Simulation summary

Task: estimate the r2SCAN+rVV10 result for dimanganese trioxide (space group Fdd2, no. 43).
Answer: magnetic moment per atom 0.00 Bohr magnetons per atom

Q: What does r2SCAN+rVV10 give for BaLa$_{2}$Be$_{3}$Si$_{3}$ (space group P$\bar{6}$m2, no. 187)?
A: The magnetic moment per atom is 0.04 Bohr magnetons per atom.